crystal; case; functional; remark; energy relative to the polar phase [meV per 8-atom cell]
two-dimensional NbOCl2 monolayer with the NbOI2-type lattice; in a form with no polar shift, on its own relaxed lattice; DFT (PBEsol); not checked against measurements; 16.91
two-dimensional NbOBr2 monolayer with the NbOI2-type lattice; at +4% biaxial strain, in a form with the cell's two metals shifted opposite ways, on the polar form's lattice; DFT (r2SCAN); not checked against measurements; 20.91